{"compound": "a-Al₂O₃ (7.2 OH/nm²)", "system": "reaction C8H17S* + H2 → OctSH + H* at a full inhibitor layer of 1-octanethiol (bound by OctSH + OH* → C8H17S* + H2O; 4.5 per nm²), 1.11 nm² of surface per supercell", "method": "r2SCAN+rVV10", "remark": "one patch of a glass that a learned potential made; the slab has a lower form", "H-S distance at the transition state (a bond that the reaction forms) [Å]": 1.64, "H-Al distance at the transition state (a bond that the reaction forms) [Å]": 1.74, "H-H distance at the transition state (a bond that the reaction breaks) [Å]": 1.01, "S-Al distance at the transition state (a bond that the reaction breaks) [Å]": 2.80, "lower bound on the transition state's imaginary frequency [cm-1]": 580, "zero-point correction to the transition-state energy (relative to the separated reactants) [eV]": 0.08}
{"compound": "disordered RuO₂ on Ru(0001) with an OH density of 3.8 nm⁻² (ruthenium native-oxide model)", "system": "reaction C4H9S* + H2 → BuSH + H* at a full inhibitor layer of butanethiol (bound by BuSH + OH* → C4H9S* + H2O; 3.8 per nm²), 1.57 nm² of surface per supercell", "method": "r2SCAN+rVV10", "remark": "a structure isn't fully relaxed; its electronic state is in doubt; one patch of a glass that a learned potential made", "H-S distance at the transition state (a bond that the reaction forms) [Å]": 1.94, "H-H distance at the transition state (a bond that the reaction breaks) [Å]": 1.02, "S-Ru distance at the transition state (a bond that the reaction breaks, shorter of two) [Å]": 2.30, "S-Ru distance at the transition state (a bond that the reaction breaks, longer of two) [Å]": 2.44, "lower bound on the transition state's imaginary frequency [cm-1]": 1147, "zero-point correction to the transition-state energy (relative to the separated reactants) [eV]": 0.07}